Computed values

double perovskite Cs2AgInBr6 [Fm-3m] by r2SCAN+rVV10 → low-frequency dielectric constant 9.1
Ca2PdTiO6 [P21/c, no. 14] by r2SCAN → low-frequency dielectric constant 38.7